Q: What does HSE give for Zn2SSe (space group Cm)?
A: The calculated width of the largest electronic gap close to EF is 2.653 eV and the calculated energy gap between occupied and unoccupied states is 2.653 eV.

Task: estimate the HSEsol result for Sc4P2SeS (space group C2/c).
Answer: calculated bandgap 0.00 eV

Q: What does r²SCAN give for Pb(Sn) (site 1 of 5) in Sn5Ge2Si5 (space group P1) (1 in every 10 substituted)?
A: The a-axis length is 4.221 angstrom, the unit-cell edge length b is 7.330 angstrom, the lattice parameter c is 11.11 angstrom, the average nearest-neighbor distance at the 4-coordinate dopant site is 2.720 angstrom and the volumetric strain based on volume per atom is 0.611 %.

Q: What does r²SCAN give for neutral V(Nb) (site 2 of 3) in Nb5W2 (space group I4/mmm) (periodic cell with 35 atoms)?
A: The density of states N(E) averaged over approximately EF ± 0.4 eV is 0.997 states/eV per atom.

Q: What does LDA give for the (100) surface plane of YPt2Si (space group Pnma) (7.3 Å thick film)?
A: The vacuum work function is 5.11 eV.

Q: What does r²SCAN give for the (110) surface plane of PtAuAg2 (space group Pmm2) (9.2 Å thick film)?
A: The surface energy γ is 1.06 J/m².

Q: What does SevenNet-0 (machine-learned potential) give for Au5In (space group P2/m)?
A: The average volume per atom is 18.8 A^3/atom.

Task: estimate the r2SCAN+rVV10 result for Zr5Fe4Co (space group P4/mmm) (remark: doubtful: it includes the strain energy of another functional's geometry).
Answer: formation energy from the elements -0.10 eV per atom

Task: estimate the GGA-PBEsol result for MgMo2Ni3 (space group P4/mmm).
Answer: density of states N(E) averaged over approximately EF ± 0.4 eV 0.787 states/eV per atom

Q: What does MACE-MPA-0 (machine-learned potential) give for Sr4ZnIn3 (space group P4/mmm)?
A: The VRH shear modulus G is 20.02 GPa, the VRH-averaged elastic modulus E is 48.37 GPa, the second-order elastic constant C11 is 45.56 GPa, the second-order elastic constant C12 is 16.21 GPa, the second-order elastic constant C13 is 19.91 GPa and the second-order elastic constant C33 is 45.50 GPa.

Q: What does GGA-PBEsol give for the (110) surface plane of Co4ZnAl5 (space group P4/mmm) (8.0 Å thick film)?
A: The density of states N(E) averaged over approximately EF ± 0.2 eV is 0.644 states/eV per atom.

Task: estimate the LDA result for the (001) surface of YNi2Zn (space group Pmma) (19.6 Å film).
Answer: density of states N(E) averaged over approximately EF ± 0.2 eV 0.654 states/eV per atom

Q: What does GGA-PBEsol give for neutral V(Pt) (site 4 of 5) in MnPt14Pd (space group P4/mmm) (periodic cell with 32 atoms) (remark: doubtful)?
A: The total magnetic moment per cell is 7.833 μB.

Task: estimate the HSE result for neutral V(N) (site 2 of 4) in Y2Sc4AlN7 (space group R-3m) (periodic cell with 42 atoms).
Answer: calculated width of the largest electronic gap close to EF 0.727 eV and calculated energy gap between occupied and unoccupied states 0.000 eV

Task: estimate the PBEsol+SOC result for TiMn2O6 (space group P-31m) (remark: not the ground state).
Answer: largest on-site spin moment 2.640 μB and largest single-atom μ_orb (magnitude) 0.020 μB

Task: estimate the optB88-vdW result for Lu3Au5 (space group P-62m).
Answer: formation energy from the elements -0.81 eV per atom